Simulation summary

[GGA-PBEsol] YRh₂Ga₂ in P4/nmm, No. 129: cell volume per atom = 17.4 Å³ per atom
[OFR2] Pt7Ni5 in P2/m: electronic DOS in a window of about ±0.4 eV centered on the Fermi energy = 1.383 states/eV per atom, spin polarisation near the Fermi level = -38.98 %, maximum spin magnetic moment on a single atom = 0.796 Bohr magnetons
[r²SCAN] Cs₂SeCl₆ (cesium hexachloroselenate) in Fm3̄m, No. 225, neutral Se self-interstitial, calculated in a cell of 36 atoms: maximum host-atom displacement Δr_max = 0.347 Å
[r²SCAN] Ca4Ag2Ga in R-3m, (0001) surface, 8.3 Å film: E_vac − E_F = 2.67 eV
[GGA-PBEsol] NbPdZn₂ in P4/mmm, No. 123: bulk modulus K = 160 GPa
[PET-OMAD-S (machine-learned potential)] SrLaIr₂Ge₄ in Amm2, No. 38 (remark: without LO-TO splitting): highest optical phonon frequency at Γ = 241 cm⁻¹
[HSE] MgGa₁₂ in Im3̄, No. 204, neutral Mg-site vacancy, calculated in a cell of 52 atoms: electronic DOS in a window of about ±0.4 eV centered on the Fermi energy = 0.326 states/eV per atom
[r²SCAN] BaHfSe₃(001) surface in Cmcm, No. 63, 5.2 Å thin film: conduction band minimum below the vacuum level = 3.29 eV
[TASK] IrB in Cmcm, (100) surface, 6.0 Å film: electronic DOS in a window of about ±0.2 eV centered on the Fermi energy = 0.355 states/eV per atom
[DFT-LDA] CuGaGe in F-43m, Cd substituting for Ga, 1 in 8: electronic DOS in a window of about ±0.4 eV centered on the Fermi energy = 0.337 states/eV per atom
[r2SCAN+SOC] BaMg₅Pt₂(010) surface in Immm, No. 71, 8.2 Å thin film: E_vac − E_F = 3.24 eV
[r²SCAN] MgInAlO₄ in Cm, No. 8, neutral O-site vacancy (next to 1 Al, 1 In and 2 Mg), relative to the pure elements, supercell of 28 atoms: formation energy E_f = 4.95 eV
[GGA-PBEsol] BaMgGa₃ in I4̄m2, No. 119: electronic DOS in a window of about ±0.2 eV centered on the Fermi energy = 0.353 states/eV per atom, G_Hill = 32.30 GPa, E_Hill = 78.98 GPa, elastic stiffness constant C11 = 76.33 GPa, elastic stiffness constant C12 = 34.51 GPa, elastic stiffness constant C13 = 31.98 GPa
[HSE] Hf₅NbN₆ in R32, No. 155: heat of formation = -1.65 eV/atom
[SevenNet-l3i5 (machine-learned potential)] Sr₂Ni₃ in Cmce, No. 64: heat of formation = -0.02 eV/atom
[GGA-PBEsol] MgCu₂SiSTe₃ in Cm, No. 8: elastic Debye temperature θ_D = 241.8 K